{"formula": "Rb2CsRhF6", "sg": "Fm-3m", "xc": "M08-SO", "computed smallest direct gap [eV]": 8.030}
{"formula": "Ca2BiI", "sg": "R-3m", "case": "on the lattice of Sr2BiI", "xc": "r2SCAN", "computed smallest direct gap [eV]": 1.624}